compound & symmetry & system & functional & remark & energy relative to the R3 order [meV/atom] \\
\hline
In$_3$ScS$_6$ & R32 & R32 ordering, 38% unlike pairs & r2SCAN & - & -0.465 \\
Ge$_2$AlTaO$_6$ & R$\bar{3}$ & R$\bar{3}$ ordering, 100% unlike pairs & HSEsol & doubtful: it includes the strain energy of another functional's geometry & 0.336 \\
Li2SiWO6 & R-3 & R-3 order with 0% unlike pairs & PBEsol0 & doubtful: it includes the strain energy of another functional's geometry & 197.4 \\
PdNiCa$_2$O$_6$ & R$\bar{3}$ & R$\bar{3}$ ordering, 0% unlike pairs & PBEsol+U & doubtful: it includes the strain energy of another functional's geometry & 9.343 \\